Calculated properties

crystal & space group & theory & frequency of the lowest Γ-point optical mode (negative values denote imaginary frequencies) [cm⁻¹] \\
\hline
Ni$_{3}$CoHf$_{6}$Si$_{6}$ & Cm & PET-OMat-S (machine-learned potential) & 68.65 \\